Simulation summary

- Ga2NP (P3m1, no. 156): WC density of electronic states g(E) within roughly 0.4 eV on either side of the Fermi level 0.080 states/eV per atom
- MnFe2Ni9 intermetallic (P4/mmm, no. 123): vdW-DF-C09 density of electronic states g(E) within roughly 0.4 eV on either side of the Fermi level 0.850 states/eV per atom, spin polarisation of the electronic states near the Fermi level -31.19 %, largest local magnetic moment (spin contribution) 3.195 μ_B